Simulation summary

ZnTi2N MAX phase by HSE06 hybrid DFT => N(E) within ~0.4 eV of E_F 0.343 states/eV per atom
Ga6NiCo5 [Cmmm, No. 65], (010) face, 18.1 Å thick by HISS (remark: doubtful) => workfunction 4.6 eV